Compound	Symmetry	Case	Theory	Remark	Result
SnGa<sub>3</sub>Au<sub>4</sub>Ca<sub>2</sub>	P-4m2	-	r²SCAN	-	a 4.429 Å; lattice constant c 10.80 Å
Al<sub>2</sub>Ni (100) surface	C2/m	19.2 Å film	r²SCAN	doubtful	electronic DOS in a window of about ±0.2 eV centered on the Fermi energy 0.449 states/eV per atom
Sn<sub>4</sub>InCu<sub>3</sub>Sr<sub>2</sub>	C222	Ca-for-Sr substitution, 1 in 6	MACE-MPA-0 (machine-learned potential)	-	substitution energy 0.31 eV
ordered Ta<sub>0.75</sub>Nb<sub>0.25</sub>Pt<sub>2</sub>	Immm	-	PBEsol	-	electronic DOS in a window of about ±0.4 eV centered on the Fermi energy 0.420 states/eV per atom; maximum zone-centre phonon frequency ω<sub>max</sub> of the modelled cell 195.9 cm-1
ZrY<sub>2</sub>N<sub>3</sub>	P-3m1	-	PET-OMat-S (machine-learned potential)	-	formation energy -1.82 eV per atom
Al<sub>8</sub>CuRu<sub>3</sub> (010) surface	Immm	12.5 Å film	r²SCAN	-	mean NN distance 2.548 Å; film thickness measured between the outermost atomic centers 10.99 Å; smallest interatomic separation 2.489 Å
Rh<sub>5</sub>Nb	-	(100) surface slab, about 8 Å thick, with Hf for the outermost Nb	rMS-RPBEl	-	electronic DOS in a window of about ±0.2 eV centered on the Fermi energy 1.257 states/eV per atom
Ti7Co6	R-3m	(10-11) surface, 12.5 Å film	r²SCAN	-	electronic DOS in a window of about ±0.2 eV centered on the Fermi energy 1.165 states/eV per atom
GaInSc<sub>3</sub>N<sub>5</sub>	R3m	neutral O in an interstitial position, 40-atom cell	HSE06	-	calculated maximum gap around the Fermi energy 1.735 eV; calculated energy separation between the highest filled and lowest empty states 1.735 eV
Al<sub>3</sub>Sc<sub>2</sub>La (110) surface	P4/mmm	4.9 Å film	mBEEF	-	calculated band gap 0.00 eV
MoSnS<sub>2</sub>Se<sub>2</sub>	P1	Sb-for-S substitution (site 1 of 4), 1 in 12	r²SCAN	doubtful: it includes the strain energy of another functional's geometry	substitution energy 0.36 eV
ordered Mo<sub>0.125</sub>W<sub>0.875</sub>N	Imm2	-	PBEsol	-	electronic DOS in a window of about ±0.4 eV centered on the Fermi energy 0.342 states/eV per atom; maximum zone-centre phonon frequency ω<sub>max</sub> of the modelled cell 610.4 cm-1; MoN–WN mixing energy (P63/mmc endmembers as reference) 4.893 meV/atom